{"compound": "AlCaLiN2", "space_group": "P2_1/c, No. 14", "method": "r2SCAN", "crystallographic density Dx [g/cc]": 2.98, "energy above the lowest-energy combination of other phases [meV/atom]": -23, "atomization energy per atom [eV per atom]": 4.59}
{"compound": "Cu6I5Br", "space_group": "P3m1, No. 156", "method": "r²SCAN+rVV10", "crystallographic density Dx [g/cc]": 5.97, "energy above the lowest-energy combination of other phases [meV/atom]": 23, "atomization energy per atom [eV per atom]": 2.99}